| Crystal | Space group | Case | Theory | Remark | Result |
|---|---|---|---|---|---|
| TaLaSr2O6 | C2/m, No. 12 | (001) in-plane biaxial strain of -2% | GGA-PBEsol | - | hole mass (harmonic mean over directions) 2.829 m_e; energy relative to the unstrained cell 6.732 meV/atom; mean in-plane stress, positive in tension -3.488 GPa |
| CaWO4 | I41/a | - | r²SCAN | doubtful | hole mass (harmonic mean over directions) 2.161 m_e |
| rock-salt SrO | Fm-3m | +3% biaxial strain in the (110) plane, other dimensions held | optB86b-vdW | - | hole mass (harmonic mean over directions) 0.929 m_e |
| ordered Ti0.5Zr0.5O2 | C2/m, No. 12 | uniaxial [001] strain of -3% | r²SCAN | doubtful | hole mass (harmonic mean over directions) 3.489 m_e |
| Mg2SnO4 (magnesium orthostannate) | C2/m, No. 12 | uniaxial [100] strain of +1.5% | LDA | - | hole mass (harmonic mean over directions) 2.259 m_e |
| Ga2Hg3O6 | R-3c, No. 167 | - | TASK | doubtful | hole mass (harmonic mean over directions) 4.768 m_e |
| GaAl5P5As | Pmm2, No. 25 | [001]–[010] shear strain: +2.25% | r²SCAN | - | hole mass (harmonic mean over directions) 0.346 m_e; energy relative to the unstrained cell 2.169 meV/atom; shear stress 1.480 GPa |
| Be2Cd3S3Te2 | I-4m2, No. 119 | - | GGA-PBEsol | doubtful | hole mass (harmonic mean over directions) 0.580 m_e |
| Zn2Pb2SeTe3 | P3m1, No. 156 | - | LDA | - | hole mass (harmonic mean over directions) 0.451 m_e |
| Cd2GeSiN4 | I-4, No. 82 | - | r²SCAN | - | hole mass (harmonic mean over directions) 1.097 m_e |
| Ca2LuSbO6 | C2/m | - | mBJ | - | hole mass (harmonic mean over directions) 2.215 m_e |
| AlInB2As4 | I-42m, No. 121 | - | LAK | - | hole mass (harmonic mean over directions) 0.200 m_e |
| Cd2Hg2S3Se | Pm | - | r²SCAN | doubtful | hole mass (harmonic mean over directions) 0.143 m_e |
| Cl (chlorine) | Cmce, No. 64 | uniaxial [100] strain of +2.25% | rev-vdW-DF2 | - | hole mass (harmonic mean over directions) 3.283 m_e; energy relative to the unstrained cell 0.345 meV/atom; uniaxial stress, positive in tension 0.319 GPa |
| Al3InSbAs3 | P3m1, No. 156 | - | TM | - | hole mass (harmonic mean over directions) 0.246 m_e |
| Na3TeF | Pm-3m, No. 221 | (001) in-plane biaxial strain of +1% | LMBJ | - | hole mass (harmonic mean over directions) 1.143 m_e |
| ordered Ga0.6Al0.4As | I-4m2, No. 119 | uniaxial [100] strain of -1.5% | GGA-PBEsol | - | hole mass (harmonic mean over directions) 0.144 m_e; energy relative to the unstrained cell 1.875 meV/atom; uniaxial stress, positive in tension -1.702 GPa |
| AlNbO4 | Cmcm | - | TASK | - | hole mass (harmonic mean over directions) 1.392 m_e |
| OCl2 | I4_1/amd, No. 141 | under 1 GPa | EV93 | doubtful | hole mass (harmonic mean over directions) 3.032 m_e |
| AuCuCs2Cl2Br4 | I4/mmm, No. 139 | uniaxial [100] strain of -1% | TASK | doubtful | hole mass (harmonic mean over directions) 0.386 m_e |
| SnZnHf2O6 | R3 | - | rev-vdW-DF2 | - | hole mass (harmonic mean over directions) 1.162 m_e; median energy of the optical transitions 6.791 eV |
| Ba2SiOSe3 | P21/m | - | GGA-PBEsol | doubtful | hole mass (harmonic mean over directions) 0.506 m_e |
| MgZnHg2Te4 | I-42m | - | GGA-PBEsol | - | hole mass (harmonic mean over directions) 0.089 m_e; shear modulus (Hill average) 15.21 GPa; Young's modulus (Hill average) 40.74 GPa; elastic constant C11 55.64 GPa; elastic constant C12 36.72 GPa |
| Yb2CN2Cl2 | C2/m, No. 12 | - | GGA-PBEsol | 4f levels left out | hole mass (harmonic mean over directions) 1.342 m_e; shear modulus (Hill average) 28.27 GPa; Young's modulus (Hill average) 73.97 GPa; Poisson's ratio (Hill average) 0.308; longitudinal speed of sound in a polycrystal 3.975 km/s |